DFT results

[DFT (r2SCAN)] Co5Ni2 in C2/m, (100) surface, ending in Co over Ni, Co and Co and, on the other side, ending in Ni over Co and Co: mean surface energy γ = 2.76 J m-2, mean direction-averaged surface stress (tensile positive) = 2.1 N/m